Simulation summary

compound & case & method & remark & quadrupole coupling C_Q of ¹¹⁵In [MHz] \\
\hline
In$_{2}$O$_{3}$ in the amorphous phase & In atom (bonded to 5 O at 2.08 to 2.21 Å), sample 6, generated by quenching, no defect introduced & HSE06 on r2SCAN geometries & such values missed their lab check, which had only other elements; a learned potential made the glass; the sign means little, as η is near 1 & -112 \\
amorphous InGaZnO_x (In/Ga/Zn molar ratio 3/1/2) & In atom (bonded to 5 O; 3.25 Å from the defect) at an O vacancy holding one H (charge +1; as H on metal; the missing O was bonded to 1 In and 2 Zn; nearest metals Zn at 1.9 Å, Zn at 2.0 Å, In at 2.1 Å, In at 3.3 Å and Ga at 3.4 Å) & LAK on r2SCAN geometries & such values missed their lab check, which had only other elements; a learned potential made the glass & -184 \\